Calculated properties

Bi12SnO20 (I23) was studied in derived from a search for surface states (r2SCAN) (remark: may differ on a face or cut of like energy), where its surface-to-bulk band gap ratio (semilocal DFT) equals 93 %.